| Formula | Symmetry | Case | Method | Remark | Result | expt. |
|---|---|---|---|---|---|---|
| Cr<sub>6</sub>O | P-31m | - | r²SCAN+rVV10 | - | computed band gap 0.00 eV | - |
| Cd<sub>7</sub>S<sub>3</sub>Te<sub>4</sub> | Imm2 | - | BLYP | doubtful: the gap is so narrow that the bands may be inverted | mean electron effective mass 0.06 electron masses | - |
| ordered Hg<sub>0.2</sub>Zn<sub>0.8</sub>Se<sub>0.4</sub>Te<sub>0.6</sub> | R3m | ε_[11-20] = +2.4%, uniaxial | PET-OMat-S+D3(BJ) (machine-learned potential) | - | volume 27.5 Å³ per atom | - |
| CaSn2 | P-3m1 | - | GGA-PBEsol | - | bulk modulus 40 GPa | - |
| HgPb<sub>3</sub>S<sub>4</sub> | P-43m | - | GGA-PBEsol | - | volume 32.3 Å³ per atom | - |
| MgOCl | C2/m | - | HSE06+D3 | - | mean distance from the Mg site to its 7 nearest neighbours 2.314 Å | - |
| V<sub>3</sub>Cu | Cmmm | - | HSEsol | - | lowest optical phonon at the zone centre (negative if imaginary) 83.30 cm⁻¹ | - |
| BiSbTe<sub>2</sub>I<sub>2</sub> | Pm | - | MS1 | doubtful: it includes the strain energy of another functional's geometry | energy of mixing from BiTeI and SbTeI in the P3m1 structure 0.410 meV/atom | - |
| TiIn<sub>4</sub>N<sub>5</sub> | I-4m2 | - | PET-MAD-S 1.6 (machine-learned potential) | - | lowest optical phonon at the zone centre (negative if imaginary) 78.31 cm⁻¹ | - |
| CoO (cobalt monoxide) | R3m | - | r²SCAN | - | net magnetic moment 0.00 μB per atom | - |
| PdAuZn | Cm | - | GGA-PBEsol | - | bulk modulus 167 GPa | - |
| Tl<sub>2</sub>MoO<sub>2</sub>S<sub>2</sub> | C2/c | - | DFT-LDA | doubtful: it includes the strain energy of another functional's geometry | formation energy -1.16 eV per atom | - |
| Au<sub>5</sub>In | C2/m | - | PET-OMat-S (machine-learned potential) | without LO-TO splitting | highest zone-center phonon frequency 137 cm⁻¹ | - |
| rocksalt cadmium(II) sulfide | Fm-3m | -0.5% (110) biaxial strain | DFT-LDA | - | computed band gap 0.00 eV | unstrained CdS (P63mc): band gap = 2.42 eV (bulk) |
| Sc<sub>3</sub>InO<sub>6</sub> | R-3 | - | r²SCAN+D3(BJ) | - | lowest optical phonon at the zone centre (negative if imaginary) 113.2 cm⁻¹; mean electronic relative permittivity 4.198; long-wavelength refractive index (mean over directions) 2.049; birefringence (extraordinary less ordinary index) -0.004 | - |
| BaAuIn3 | I4mm | +1% biaxial strain in the (110) plane | r²SCAN | without LO-TO splitting | highest zone-center phonon frequency 141 cm⁻¹ | - |